{"formula": "Sc₈Bi₇Se", "sg": "Fm3̄m", "xc": "DFT (r2SCAN)", "magnetic moment [μB/atom]": 0.00}
{"formula": "InSiPS", "sg": "P1", "xc": "r2SCAN+rVV10", "magnetic moment [μB/atom]": 0.00}
{"formula": "CuAlGe2P4", "sg": "I-4", "xc": "DFT (r2SCAN)", "magnetic moment [μB/atom]": 0.00}
{"formula": "HgReO₄", "sg": "P1̄", "xc": "r2SCAN+rVV10", "magnetic moment [μB/atom]": 0.00}
{"formula": "Cu₆Zn₆Al", "sg": "Fmm2", "xc": "DFT (r2SCAN)", "magnetic moment [μB/atom]": 0.00}
{"formula": "Cu₃CdFeGaTa₂O₁₂", "sg": "P1̄", "xc": "r2SCAN+U", "remark": "the magnetic order is undecided", "magnetic moment [μB/atom]": 0.10}
{"formula": "Pd5Au2O8", "sg": "P-1", "xc": "DFT (r2SCAN)", "magnetic moment [μB/atom]": 0.00}
{"formula": "KCdInAs₂", "sg": "Pnma", "xc": "HSE06+D3", "magnetic moment [μB/atom]": 0.00}